Simulation summary

AuIr(SO4)2 (C2/m) by r2SCAN => electrons per atom (filled shells, Au 5d) 9.6, band centre from the valence band top (filled shells, Au 5d) -1.65 eV, electrons per atom (filled shells, Ir 5d) 7.0, band centre from the valence band top (filled shells, Ir 5d) -2.33 eV, electrons per atom (filled shells, S 3p) 1.2, band centre from the valence band top (filled shells, S 3p) -8.59 eV
CuU2Si2O10(OH)2·6H2O (P-1) by r²SCAN+U => electrons per atom (filled shells, Cu 3d) 9.2, band centre from the valence band top (filled shells, Cu 3d) -3.15 eV, electrons per atom (filled shells, U 6d) 1.7, band centre from the valence band top (filled shells, U 6d) -3.17 eV, electrons per atom (filled shells, U 5f) 2.5, band centre from the valence band top (filled shells, U 5f) -1.71 eV
Fe3(SO4)4·2H2O (P21/c) by r²SCAN+U => electrons per atom (filled shells, O 2p) 4.9, band centre from the valence band top (filled shells, O 2p) -4.97 eV
SrInGe (C2/m) by r2SCAN => electrons per atom (filled shells, Ge 4p) 3.4, band centre from the Fermi level (filled shells, Ge 4p) -2.60 eV
BaCaSi (P4/nmm) by r2SCAN => electrons per atom (filled shells, Ba 5p) 6.0, band centre from the valence band top (filled shells, Ba 5p) -13.94 eV, electrons per atom (filled shells, Si 3p) 4.4, band centre from the valence band top (filled shells, Si 3p) -0.85 eV
Ca5Sb2As2 (Cmce) by r²SCAN+rVV10 => electrons per atom (filled shells, As 4p) 5.0, band centre from the valence band top (filled shells, As 4p) -1.42 eV
Ba3NF3 (P21/m) by r2SCAN => electrons per atom (filled shells, Ba 5p) 5.9, band centre from the valence band top (filled shells, Ba 5p) -12.80 eV, electrons per atom (filled shells, N 2p) 4.8, band centre from the valence band top (filled shells, N 2p) -0.45 eV, electrons per atom (filled shells, F 2p) 5.7, band centre from the valence band top (filled shells, F 2p) -5.65 eV
Sr2Au6InAl (C2/m) by r2SCAN => electrons per atom (filled shells, Al 3p) 2.6, band centre from the Fermi level (filled shells, Al 3p) -3.45 eV